Within RPBE//rev-vdW-DF2, CCCH2CHC(O)O adsorbed on Ir(100) (remark: the same calculation in rev-vdW-DF2 missed its lab check) is found to have a formation energy relative to CH4(g), H2O(g) and H2(g) of 7.56 eV.

Within rev-vdW-DF2, Al(C2H5)2Cp adsorbed on Al/Cu-terminated η2-CuAl(001) (axes b < c < a) (remark: this method missed its lab check; an adsorbate's ring lies on the surface, and has nearly left its metal) is found to have a formation energy (against Al(C2H5)2Cp(g)) of -1.62 eV and a ΔEf (vs. Al(s), CH4(g), H2(g)) of 7.01 eV.

Within r²SCAN+rVV10//rev-vdW-DF2, Mo(N(CH3)2)3 adsorbed on Si-terminated tetragonal MoSi2(112) precovered with 1.2 N(CH3)2 per nm² (1.65 nm² cell) (remark: the same calculation in rev-vdW-DF2 missed its lab check on clean surfaces) is found to have an E_form using solid Mo and CH4, NH3 and H2 gases as references of 3.38 eV and a ΔΔE_ads vs. clean surface (positive = weaker binding) of -0.03 eV.

Within rev-vdW-DF2, SiCl on Si-precovered (14.4 Si/nm²) Ru/Si-terminated CsCl-type RuSi(110) (A = 0.97 nm²) (remark: this method missed its lab check on clean surfaces; the surface itself rearranges; an adsorbed state may be short-lived) is found to have a formation energy relative to SiH4(g), HCl(g) and H2(g) of -1.15 eV and a ΔΔE_ads vs. clean surface (positive = weaker binding) of 0.41 eV.

Within HSE06, interstitial O near the interface of orthorhombic HfO2(100) on amorphous SiO2 (0.1 Å into the orthorhombic HfO2 from interface 1, bonded to 4 Hf at charge +1, bonded to 3 Hf at charge -2, Fermi level at the VBM of orthorhombic HfO2, against O2 molecules) (remark: one site in one model; its depth differs with its charge; not checked against measurements) is found to have a defect formation energy in charge state -1 of 4.54 eV and a defect formation energy in charge state -2 of 6.43 eV.

Within RPBE//rev-vdW-DF2, adsorbed CH3C(C)C(CH)CH3 on Al/Ru-terminated RuAl(110) (remark: the same calculation in rev-vdW-DF2 missed its lab check) is found to have an energy of formation from CH4(g) and H2(g) of 6.70 eV.

CH2N(CH2)CH2CH2N adsorbed on Al-terminated Ni2Al3(10-11) was studied in optB88-vdW//rev-vdW-DF2 (remark: the same calculation in rev-vdW-DF2 missed its lab check), where its formation energy relative to CH4(g), NH3(g) and H2(g) equals 1.65 eV.

vacant Ga site near the interface of pseudomorphic Al0.5Ga0.5N on GaN(0001) (6.2 Å inside GaN from interface 1 (GaN Ga face (0001) against Al0.5Ga0.5N), bonded to 4 N, EF at the top of the GaN valence band, μ_Ga = μ(α-Ga)) was studied in r²SCAN (remark: one site in one model; the defect moves or rebonds away from this site; not checked against measurements), where its defect formation energy in charge state +4 equals 7.48 eV, its defect formation energy in charge state +3 equals 7.07 eV and its defect formation energy in charge state +2 equals 7.42 eV.